Calculated properties

r2SCAN gives monoclinic ZrSrGe2O7 (space group C2) a square root of the per-axis mean-square displacement (MSD) of Sr at 298 K of 0.101 angstrom, a square root of the per-axis mean-square displacement (MSD) of Zr at 298 K of 0.065 angstrom, a square root of the per-axis mean-square displacement (MSD) of Ge at 298 K of 0.067 angstrom and a square root of the per-axis mean-square displacement (MSD) of O at 298 K of 0.095 angstrom.

r2SCAN gives rhombohedral Zr2Sc3 (space group R-3m) a zz component of the Zr electric-field-gradient tensor in its principal axis system of 3.12 ×10²¹ V/m², a Zr quadrupolar coupling magnitude of 13.3 MHz and a highest pure quadrupole resonance frequency of zirconium of 3.98 MHz.

HSE06 gives Fe2OsCl8 (space group P-1) a maximum absolute site-projected moment within Fe spheres of 3.53 μ_B and a maximum absolute site-projected moment within Os spheres of 1.21 μ_B.

HSE06+SOC predicts that mobile electrons in 6H-barium titanate has a S at carrier concentration 1e+20 cm⁻³ and T = 300 K of -97 μV K⁻¹.

r2SCAN+rVV10 shifted to the HSE06 gap gives triclinic C10H5FN2 (space group P-1) a reciprocal dispersive power of 7.7.

r2SCAN predicts that Sc2HfAuN (space group P4/mmm) has a Hf quadrupolar coupling magnitude of 2601 MHz, a highest pure quadrupole resonance frequency of hafnium of 557 MHz, a zz component of the Au electric-field-gradient tensor in its principal axis system of 1.70 ×10²¹ V/m², a η_Q(Au) of 0.00, an Au quadrupolar coupling magnitude of 22.5 MHz and a highest pure quadrupole resonance frequency of gold of 11.3 MHz.

r2SCAN+U gives Ca3Ge3Mo2O12 (space group Ia-3d) (at 600 K) a size of cubic forces relative to harmonic forces in per cent for classical thermal motion of 21, a percentage of the inverse lifetime of heat-carrying phonons due to four-phonon collisions of 8 and an off-diagonal contribution to lattice thermal conductivity in percent of 33.

r2SCAN with HSE06 band edges predicts that Hf on the Mg site in monoclinic HfMg2O4 (space group C2/m) (remark: further charges may be stable) has a 300 K emission peak width (FWHM) for capture of a VBM hole by the +1 charge state of 0.78 eV.